## (101̄0) rhombohedral Mg₄Au₃In surface (space group R3̄m, no. 166), film thickness 4.1 Å
PET-OMat-S (machine-learned potential) results
surface energy: 0.79 J/m2

## (112̄0) trigonal AuSnBi surface (space group P3m1, no. 156), film thickness 6.3 Å
PET-OMat-S (machine-learned potential) results
surface energy: 0.42 J/m2

## (110) orthorhombic Hf₂InB₂ surface (space group Cmmm, no. 65), film thickness 6.1 Å
r²SCAN+SOC results
surface energy: 2.31 J/m2

## (001) orthorhombic Pt₂Cu surface (space group Pnma, no. 62), film thickness 16.2 Å
HSE06 results
remark: doubtful: it includes the strain energy of another functional's geometry
surface energy: 1.68 J/m2

## Ti2Co (space group I4/mmm), (001) surface, 9.5 Å film
HSE06 results
remark: doubtful: it includes the strain energy of another functional's geometry
surface energy: 2.35 J/m2

## (100) tetragonal CaY₂Zn₂ surface (space group P4/mbm, no. 127), film thickness 12.3 Å
HISS results
remark: doubtful: it includes the strain energy of another functional's geometry
surface energy: 1.03 J/m2

## (110) orthorhombic GaAsO₄ surface (space group C222₁, no. 20), film thickness 10.0 Å
optPBE-vdW results
remark: doubtful: it includes the strain energy of another functional's geometry
surface energy: 0.82 J/m2

## Mg2Pd (space group I4/mcm), (101) surface, 6.3 Å film
PBEsol results
surface energy: 1.12 J/m2

## (110) monoclinic Ge₂STe surface (space group P2₁/m, no. 11), film thickness 16.4 Å
HSE06 results
surface energy: 0.19 J/m2

## (010) monoclinic Pt₂AuZn₆ surface (space group C2/m, no. 12), film thickness 3.8 Å
HSE12s results
remark: doubtful: it includes the strain energy of another functional's geometry
surface energy: 1.07 J/m2

## PtAuAg2 (space group C2/m), (010) surface, 4.2 Å film
EAM (force field) results
surface energy: 1.50 J/m2

## (112̄0) hexagonal ZrCuSn surface (space group P6₃mc, no. 186), film thickness 4.4 Å
MACE-MPA-0 (machine-learned potential) results
surface energy: 1.17 J/m2

## (010) orthorhombic MoPd₅ surface (space group Cmmm, no. 65), film thickness 11.6 Å
LDA results
remark: doubtful: it includes the strain energy of another functional's geometry
surface energy: 1.94 J/m2

## Co2Pt6Ni (space group Fmmm), (010) surface, 16.8 Å film
r²SCAN+rVV10 results
remark: doubtful: it includes the strain energy of another functional's geometry
surface energy: 2.11 J/m2

## (101̄1) rhombohedral Au₄In₂Sb surface (space group R3̄m, no. 166), film thickness 6.2 Å
PBEsol results
surface energy: 0.63 J/m2

## (100) monoclinic YSc₄N₅ surface (space group C2/m, no. 12), film thickness 13.9 Å
PBEsol results
surface energy: 3.07 J/m2

## (100) tetragonal Sr₂CuGe₂O₇ surface (space group P4̄2₁m, no. 113), film thickness 8.3 Å
r²SCAN+D3(BJ) results
surface energy: 1.78 J/m2

## KNaTeBr6 (space group P312), (11-20) surface, 3.7 Å film
HISS results
remark: doubtful: it includes the strain energy of another functional's geometry
surface energy: 0.30 J/m2

## YRh2Zn4 (space group P42/mnm), (100) surface, 3.7 Å film
PBEsol results
surface energy: 1.57 J/m2

## (100) tetragonal PbTe₂ surface (space group I4/mcm, no. 140), film thickness 13.8 Å
HSE06 results
remark: doubtful: it includes the strain energy of another functional's geometry
surface energy: 0.25 J/m2

## (010) orthorhombic Tl₄InI₅ surface (space group Immm, no. 71), film thickness 10.3 Å
HSE06 results
surface energy: 0.07 J/m2

## (010) orthorhombic HgZn₃STe₃ surface (space group Amm2, no. 38), film thickness 21.2 Å
SevenNet-0 (machine-learned potential) results
surface energy: 0.20 J/m2

## (010) monoclinic Cs₂BaCd₂O₄ surface (space group C2/m, no. 12), film thickness 4.0 Å
LDA results
surface energy: 0.59 J/m2

## Y3Sc7 (space group C2/m), (010) surface, 9.4 Å film
LDA results
remark: doubtful: it includes the strain energy of another functional's geometry
surface energy: 1.17 J/m2